{"formula": "tetragonal Fe2MnSnN", "sg": "P4/mmm, No. 123", "case": "copper substituting for iron, 1 in every 12 substituted", "xc": "WC", "density of states within about 0.4 eV of the Fermi level [states/eV per atom]": 0.988, "spin polarisation near the Fermi level [%]": -13.72, "net spin moment of the cell [μB]": 22.47, "largest spin moment on one atom [μB]": 1.868}
{"formula": "MnCoB2", "sg": "Pmc21", "case": "(010) surface, 4.0 Å film", "xc": "HSE06", "remark": "doubtful", "electron affinity [eV]": 4.34}